Calculated properties

freestanding HfO₂ membrane with (111) faces and 5 cation layers, derived from the monoclinic P21/c polymorph, with 1 HF taken up on each face per 49 Å² cell by r2SCAN on r2SCAN+rVV10 geometries (remark: not checked against measurements; sensitive to the arrangement of H) => magnitude of the difference between its faces' vacuum levels 0.00 eV
unsupported 8-cation-layer ZrO₂ (100) slab cleaved from the tetragonal P42/nmc phase, indexed on a 3.6 × 3.6 × 5.2 Å cell, with 4 H2O taken up on each face per 37 Å² cell by r2SCAN on r2SCAN+rVV10 geometries (remark: not checked against measurements; some molecules are loosely bound and turn easily; sensitive to the arrangement of H) => magnitude of the difference between its faces' vacuum levels 0.01 eV
polar o-phase (Pca21) Hf₀.₅Zr₀.₅O₂ (110) film with 8 layers of metal ions and vacuum on both sides, polar axis c, Hf and Zr in alternate planes, with 3 NH3 taken up on each face per 37 Å² cell by PBEsol on r2SCAN+rVV10 geometries (remark: not checked against measurements; some molecules are loosely bound and turn easily; sensitive to the arrangement of H) => magnitude of the difference between its faces' vacuum levels 0.01 eV